Computed values

According to transition-state theory on optB88-vdW//r²SCAN+rVV10, the reaction [C6H6N]* + Ru(acac)2(CO)2 → [C6H6N]Ru(acac)2(CO)* + CO (Ru(acac)2(CO)2 = bis(acetylacetonato)dicarbonylruthenium) at a full inhibitor layer of aniline (bound by aniline → C6H6N* + ½ H2; 4.5 per nm²), less one molecule per cell, on clean (100) surface of TiN (1.78 nm² surface unit cell, gas-phase pressure of 10 Pa) (remark: not checked against measurements; with estimated vibrations) has a log10 of the net rate per site in s⁻¹, ignoring competing reactions (150 °C) of -23.7, a log10 of the net rate per site in s⁻¹, ignoring competing reactions (250 °C) of -20.2 and a log10 of the net rate per site in s⁻¹, ignoring competing reactions (350 °C) of -17.8.

At the transition-state theory on optB88-vdW//r²SCAN+rVV10 level, the reaction O-[C3H9Si]* + ZrCp(NMe2)3 → O-Zr(C5H5)(NMe2)2* + [C3H9Si]NMe2 (ZrCp(NMe2)3 = (cyclopentadienyl)tris(dimethylamido)zirconium) at a full inhibitor layer of (dimethylamino)trimethylsilane (bound by SiMe3(NMe2) + H* → SiC3H9* + C2H7N; 2.5 per nm²) on amorphous HfO2 with 6.7×10¹⁴ OH/cm² (1.19 nm² surface unit cell, gas-phase pressure of 10 Pa) (remark: not checked against measurements; a higher saddle may lie on the way; from a constrained structure, not a true saddle; one patch of a glass that a learned potential made; with estimated vibrations) shows a log10 of the rate constant of the reaction from the adsorbed state in s⁻¹ (250 °C) of -17.8.

At the optB88-vdW//r²SCAN+rVV10 level, the reaction O-H* + HfCp(NMe2)3 → O-Hf(C5H5)(NMe2)2* + HNMe2 (HfCp(NMe2)3 = (cyclopentadienyl)tris(dimethylamido)hafnium) at a full inhibitor layer of (dimethylamino)dimethyl(octyl)silane (bound by SiMe2(nOct)(NMe2) + H* → SiC10H23* + C2H7N; 2.8 per nm²), less one molecule per cell, on amorphous SiO2 with 4.1×10¹⁴ OH/cm² (in-plane cell area 1.45 nm²) (remark: not checked against measurements; one patch of a glass that a learned potential made; the reference layer relaxed to a lower form; the slab has a lower form) shows a reaction energy (from the separated reactants to the adsorbed products) of -0.77 eV.

According to transition-state theory on rev-vdW-DF2//r²SCAN+rVV10, the reaction MoO2Cl2 → MoO2Cl* + Cl* at a full inhibitor layer of aniline (bound by aniline → C6H6N* + ½ H2; 3.5 per nm²) on O-precovered W(110) (θ = 0.5 ML, threefold hollows, 2×1 structure) (1.70 nm² surface unit cell, gas-phase pressure of 10 Pa) (remark: not checked against measurements; from a constrained structure, not a true saddle; the top may be a constrained point on the way into the layer; with estimated vibrations) has a log10 of the rate constant of the reaction from the adsorbed state in s⁻¹ (400 °C) of 6.7.

According to transition-state theory on optB88-vdW//r²SCAN+rVV10, the reaction [C6H5N]H* + NiCp2 → [C6H5N]Ni(C5H5)* + CpH (NiCp2 = bis(cyclopentadienyl)nickel) at a full inhibitor layer of aniline (bound by aniline → C6H6N* + ½ H2; 1.9 per nm²), less one molecule per cell, on clean Ru(0001) surface (1.57 nm² surface unit cell, gas-phase pressure of 10 Pa) (remark: not checked against measurements; a higher saddle may lie on the way; a spectator ligand has slipped on or left its metal; its electronic state is in doubt; with estimated vibrations) has a log10 of the net rate per site in s⁻¹, ignoring competing reactions (150 °C) of -12.7, a log10 of the net rate per site in s⁻¹, ignoring competing reactions (250 °C) of -7.8 and a log10 of the net rate per site in s⁻¹, ignoring competing reactions (350 °C) of -4.4.